Crystal & Space group & Case & Functional & Remark & Result & lab value \\
\hline
F1 S2 Ta1 & Imma, #74 & - & SevenNet-0 (machine-learned potential) & - & heat of formation -1.27 eV/atom & - \\
Nb1 Ta2 W3 & Cmm2, #35 & - & HSE & - & heat of formation -0.02 eV/atom & - \\
S1 Se5 Te2 W4 & P1, #1 & - & r2SCAN+D3(BJ) & - & directional harmonic mean hole mass ⟨1/mh*⟩⁻¹ 0.925 m0; highest zone-center phonon frequency of the computed cell 374.2 cm-1; mixing enthalpy with respect to Cm W₂S₃Te and Cm W₂Se₃Te 3.299 meV/atom & - \\
In1 Ti3 & Pm-3m, #221 & - & HSE & doubtful & average Fermi velocity 3.112 10⁵ m/s & - \\
Pd & R-3m, #166 & - & GFN1-xTB (tight binding) & - & E − E_fcc 16.86 meV/atom & - \\
N1 Ti1 & P6₃/mmc, #194 & atoms initially in the NiAs-type arrangement & LDA & doubtful: it includes the strain energy of another functional's geometry & E − E_rocksalt 261.8 meV/atom & - \\
Ag1 Au2 In1 & Pmm2, #25 & - & HSE & - & DOS near EF (about ±0.2 eV) 0.262 states/eV per atom; average Fermi velocity 11.94 10⁵ m/s & - \\
Cd2 Mg1 Sr1 Zn2 & P-3m1, #164 & - & AM05 & - & DOS near EF (about ±0.2 eV) 0.451 states/eV per atom & - \\
bcc K & - & - & r²SCAN & - & electron-phonon coupling strength λ 0.109; 300 K electron mean free path 64.37 nm & electron–phonon coupling constant = 0.13 (recommended thermodynamic lambda) \\
InGa4P5 & I-4m2 & - & r2SCAN+SOC & - & heat of formation -0.48 eV/atom & - \\
F6 In1 Pd2 Tl1 & Fm-3m, #225 & - & GGA-PBEsol & - & atomic volume 15.4 Å3/atom & - \\
Cu1 Nb3 Ru4 & I4/mmm, #139 & - & WC & - & DOS near EF (about ±0.2 eV) 0.360 states/eV per atom & - \\